Compound; System; Method; Remark; Tensile (+) or compressive (−) surface stress along the cell's 5.81 Å axis [N/m]; Surface stress ⊥ 5.81 Å cell edge (+ tensile, − compressive) [N/m]; Magnitude of the shear component of the surface stress along the 5.81 Å axis [N/m]
a free-standing (001) film of 6 cation layers cut from θ (C2/m) Al2O3; indexed on a 11.8 × 2.9 × 5.6 Å cell, 2×1 cell, with 2 × (O replaced by NH) on each face per 34 Å² cell; r²SCAN+rVV10; not checked against measurements; 2.33; 1.44; 0.69
substrate-free (010) film of beta-Ga2O3 (C2/m) made up of 10 cationic layers; indexed with a = 12.2 Å, b = 3.0 Å, c = 5.8 Å, 3 × (O → 2 F) per 69 Å² surface cell on each side; r²SCAN+rVV10; not checked against measurements; -1.31; 0.86; 0.87